DFT results

bare monoclinic HfO2(001), surface Hf atom (bonded to 6 O, and to N of the adsorbate; 0.6 Å below the adsorbate-free surface's top heavy atom) beside intact adsorbed HfCp(NMe2)3, coverage 0.95 per nm²
functional: r²SCAN on r²SCAN+rVV10 geometries
remark: the surface is metastable, as it has a lower form; partly dissociated, with a bond stretched by over 18%; a bond of the surface opens
atoms-in-molecules (AIM) charge on Hf in the ground state: 2.62 e
Bader charge of Hf with the core hole (hole charge included): 2.72 e